Calculated properties

[r²SCAN] Mg6Sn2NH (Fm-3m), (110) surface: work function Φ = 3.26 eV